Calculated properties

According to HSE06, a neutral vacancy on the Te sublattice (VTe) (site 3 of 6) in Zn₂HgMg₃Te₆ (P3m1) (36-atom supercell, referenced to the pure elements) (remark: doubtful: it includes the strain energy of another functional's geometry) has a formation energy of 3.65 eV. At the r²SCAN level, a neutral vacancy on the Zr sublattice (VZr) in RhMoZrHf (F4̄3m) (32-atom supercell, referenced to the pure elements) shows a formation energy of 4.97 eV. At the r²SCAN level, a neutral vacancy on the Sr sublattice (VSr) (site 2 of 2) in AuSr₈P₅ (I4̄) (28-atom supercell, referenced to the pure elements) shows a formation energy of 3.73 eV. At the r2SCAN+SOC level, a neutral vacancy on the Zn sublattice (VZn) in Ga₂ZnZr (P4/mmm) (32-atom supercell, referenced to the pure elements) (remark: doubtful) shows a formation energy of 0.70 eV. According to r2SCAN+SOC, a neutral H interstitial defect (Hᵢ) in Nb₂Ta (Cmmm) (in the tantalum-rich limit, using a cell of 24 atoms) (remark: doubtful: it includes the strain energy of another functional's geometry) has a formation energy of -0.50 eV. According to LAK, a neutral vacancy on the Sn sublattice (VSn) in Sn₂PbSSe₂ (I4/mmm) (30-atom supercell, referenced to the pure elements) (remark: doubtful: it includes the strain energy of another functional's geometry) has a formation energy of -0.21 eV. According to r2SCAN+rVV10, a neutral vacancy on the O sublattice (VO) (site 2 of 8) in Zn₅Cd₂MgO₈ (Pm) (32-atom supercell, referenced to the pure elements) has a formation energy of 4.37 eV. According to PET-OMat-S+D3(BJ) (machine-learned potential), a neutral vacancy on the Te sublattice (VTe) (site 3 of 6) in InBiSb₂Te₆ (P1) (30-atom supercell, referenced to the pure elements) (remark: doubtful) has a formation energy of 1.38 eV. According to r²SCAN, a neutral vacancy on the Ni sublattice (VNi) (site 1 of 3) in Ni₈CoFe₂Mn (P4/mmm) (48-atom supercell, referenced to the pure elements) has a formation energy of 2.00 eV. According to PET-OMAD-S (machine-learned potential), a neutral H interstitial defect (Hᵢ) in ZnAu (P2₁3) (in the zinc-rich limit, using a cell of 32 atoms) has a formation energy of 0.84 eV. According to PBEsol, neutral antisite Al on the Ta sublattice (AlTa) (site 2 of 3) in Al₂Ta₃Zr₃C₄ (P3m1) (36-atom supercell, referenced to the pure elements) has a formation energy of 2.10 eV. At the MACE-MPA-0 (machine-learned potential) level, a neutral vacancy on the Mo sublattice (VMo) (site 1 of 2) in Mo₃Ta₅ (P4/mmm) (in the molybdenum-rich limit, using a cell of 32 atoms) shows a formation energy of 3.07 eV. According to HSE06, a neutral vacancy on the As sublattice (VAs) (site 2 of 2) in Hf₂YCa₃As₆ (C2/m) (36-atom supercell, referenced to the pure elements) (remark: doubtful: it includes the strain energy of another functional's geometry) has a formation energy of 1.37 eV. At the r2SCAN+D3(BJ) level, a neutral vacancy on the Se sublattice (VSe) (site 5 of 5) in W₃NbS₃Se₅ (Cm) (24-atom supercell, referenced to the pure elements) shows a formation energy of 2.75 eV. According to HSE06, neutral antisite Ni on the Ge sublattice (NiGe) in RuNiCaGe₂ (I4̄m2) (25-atom supercell, referenced to the pure elements) (remark: doubtful: it includes the strain energy of another functional's geometry) has a formation energy of 2.22 eV. According to r2SCAN+D4, a neutral vacancy on the O sublattice (VO) (site 1 of 9) in AlGaO₃ (Cm) (30-atom supercell, referenced to the pure elements) has a formation energy of 5.30 eV. At the r²SCAN level, a neutral In vacancy (6-fold site) in AuAg4In7 (Amm2) (24-atom cell, from the pure elements) shows a formation energy of 0.75 eV. According to SOGGA, a neutral vacancy on the Hf sublattice (VHf) (site 3 of 3) in MoHf₃C₂Si₂ (P3m1) (32-atom supercell, referenced to the pure elements) (remark: doubtful: it includes the strain energy of another functional's geometry) has a formation energy of 5.43 eV. At the HSE06 level, a neutral vacancy on the O sublattice (VO) (site 4 of 5) in Mn₂LaSr₂O₇ (I4mm) (48-atom supercell, referenced to the pure elements) (remark: doubtful: it includes the strain energy of another functional's geometry) shows a formation energy of 2.39 eV. At the PBEsol level, a neutral Bi-on-Al antisite (site 2 of 2) in rhombohedral LaBiAl$_{2}$O$_{6}$ (R3) (40-atom cell, from the pure elements) shows a formation energy of 9.12 eV. At the r²SCAN level, a neutral vacancy on the Hf sublattice (VHf) in HfAg₃NaS₄ (P4̄3m) (36-atom supercell, referenced to the pure elements) shows a formation energy of 8.32 eV. At the r²SCAN level, neutral antisite Rh on the Ru sublattice (RhRu) (site 3 of 3) in RhRu₃Y₂Si₄ (P4̄m2) (30-atom supercell, referenced to the pure elements) shows a formation energy of -0.48 eV. At the PBEsol level, a neutral vacancy on the Mo sublattice (VMo) (site 3 of 3) in Mo₇Nb (R3̄m) (in the molybdenum-rich limit, using a cell of 32 atoms) shows a formation energy of 3.62 eV. At the SCAN+rVV10 level, neutral antisite Ge on the Si sublattice (GeSi) (site 1 of 6) in Sn₃GeSi₆ (Cm) (30-atom supercell, referenced to the pure elements) (remark: doubtful: it includes the strain energy of another functional's geometry) shows a formation energy of -0.13 eV.